* wurtzite AlN (P63mc), interstitial H next to interstitial H, charge -1, spin 1/2, about C3v symmetry, nucleus: Al with 4 N at 1.87 to 1.90 Å and 1 H at 2.00 Å, 2.0 Å from the atom with the most spin, mean of 3 alike: DFT-HSE06 (remark: this charge is never the stable one; the isotropic part lacks core polarization) smallest-magnitude principal value of the ²⁷Al hyperfine tensor -7.80 MHz, principal ²⁷Al hyperfine coupling of second-largest magnitude -11.1 MHz, largest-magnitude principal value of the ²⁷Al hyperfine tensor -11.1 MHz